Computed values

compound & space group & functional & electronic permittivity & ionic permittivity & refractive index & birefringence & reflectance below the gap & electronic polarisability [Å³ per formula unit] \\
\hline
Ba$_{2}$SrIn$_{2}$O$_{6}$ & No. 139 & r2SCAN meta-GGA & 4.14 & 16.7 & 2.03 & 0.071 & 0.116 & 22.3 \\